Computed values

La2RuGe (space group Amm2, no. 38) was studied in PBE, where its volume equals 25.5 Å³ per atom. Within r2SCAN, Au5Hg (space group C2/m, no. 12) is found to have a total magnetic moment per atom of 0.00 μ_B/atom. Within PBEsol, SrGa2 (space group P6/mmm, no. 191) is found to have an intrinsic resistivity at 300 K of 31.3 micro-ohm cm. Cu2AlBS4 (space group I-4) was studied in r2SCAN, where its total magnetic moment per atom equals 0.00 μ_B/atom. CsBrCl4 (space group P-1, no. 2) was studied in r2SCAN, where its ΔH_f equals -0.88 eV/atom. NaSr2SbS4 (space group Cm) was studied in r²SCAN with spin-orbit coupling, where its r²SCAN single-axis weight of the spin polarisation at the bottom of the conduction band equals 84 % and its valence-band-edge valley splitting calculated with r²SCAN equals 0.000 meV. BaMo2N4 (space group I422) was studied in r2SCAN, where its volume equals 19.0 Å³ per atom. Na2Sr2PbO5 (space group P-1, no. 2) was studied in r²SCAN, from the elastic constants, where its longitudinal sound velocity v_l (polycrystalline average) equals 5.01 km/s, its shear-wave speed in the polycrystal equals 2.90 km/s and its Debye temperature θ_D calculated from elastic constants equals 390 K. Y3Pd2Pt4In3 (space group C2/m, no. 12) (wavelength: 633, thickness: 10) was studied in PBEsol, for the best-conducting or the mean polarisation (remark: above a zero of ε1 at 2.49 eV that is too damped to count), where its lowest plasmon resonance energy (max-conductivity or avg. polarization) equals 12.13 eV. SrSn4Te5 (space group I4/m) (temperature: 600) was studied in PET-OMAD, anharmonic (SCPH), on a structure that the potential relaxed and DFT didn't, where its lowest static mode wavenumber in the superlattice at 600 K from SCPH using a machine-learned force field equals 19 1/cm, its lowest static phonon frequency among unit-cell-doubling modes at 600 K from SCPH using a machine-learning interatomic potential equals 25 1/cm, its static-limit frequency of the softest q = 0 optical phonon at 600 K from SCPH with a machine-learned force field equals 40 1/cm, its static-limit frequency of the softest q = 0 optical phonon (if polar) at 600 K from SCPH with a machine-learned force field equals 40 1/cm, its anharmonicity metric σ_A (MLFF-based SCPH, T = 600 K) equals 0.45 and its SCPH atomic volume at 600 K using a machine learning interatomic potential equals 33.38 Å³ per atom. TlAu2Te2 (space group I4/mmm, no. 139) was studied in r2SCAN, where its ΔH_f equals -0.06 eV/atom. Within r²SCAN+rVV10, CsAuO (space group I4/mmm, no. 139) is found to have a total magnetic moment per atom of 0.00 μ_B/atom. AcB6 (space group P6/mmm, no. 191) was studied in r2SCAN, where its ΔH_f equals -0.10 eV/atom. NbNS (space group P21/m) was studied in r²SCAN+rVV10, where its minimum optical phonon frequency at q = 0 equals 50 1/cm, its highest phonon frequency at Γ with the non-analytical term correction equals 729 1/cm and its mean polar phonon frequency equals 156 1/cm. Within r2SCAN, YWN3 (space group R3c) is found to have a total magnetic moment per atom of 0.00 μ_B/atom. Within r2SCAN, wurtsalt ZnZrN2 (space group P3m1, no. 156) is found to have a conduction-band density of states effective mass of 8.91 m₀, a lightest principal electron mass of 0.97 m₀, a heaviest principal electron mass of 12.4 m₀, a splitting between the lowest and next conduction bands at the conduction band minimum of 2.25 eV, a m*_DOS,h of 1.22 m₀ and a smallest principal effective mass of holes of 0.46 m₀. Within r2SCAN, Ni2Zn3 (space group P4132, no. 213) is found to have a total magnetic moment per atom of 0.00 μ_B/atom. Cu3TeS2 (space group P3m1, no. 156) was studied in r2SCAN, where its calculated density equals 5.69 g/cm^3, its cohesive energy per atom equals 3.43 eV/atom and its DOS at E_F equals 0.384 per eV per atom. K2Be(CN2)2 (space group I-42d, no. 122) was studied in r2SCAN, where its ΔH_f equals -0.60 eV/atom. Within r2SCAN, LiCd2Ga (space group Fm-3m, no. 225) is found to have a calculated density of 6.72 g/cm^3, a cohesive energy per atom of 1.75 eV/atom and a DOS at E_F of 0.238 per eV per atom. Within r²SCAN+rVV10, Bi4Ga2Se9 (space group C2/m, no. 12) is found to have a total magnetic moment per atom of 0.00 μ_B/atom. Within r²SCAN, from the optical spectrum, TiRh (space group Cmcm, no. 63) (wavelength: 633, thickness: 10) is found to have a free-carrier plasma energy of 2.51 eV. Within G0W0@r²SCAN, NaBaP (space group P-62m, no. 189) (start: r²SCAN) is found to have a min. E_g^dir (G0W0, r2SCAN start) of 1.83 eV and a ΔE_g (direct minus fundamental, G0W0 from r²SCAN) of 0.00 eV. Within r²SCAN+rVV10, delafossite CoPdO2 is found to have a ΔH_f of -1.11 eV/atom.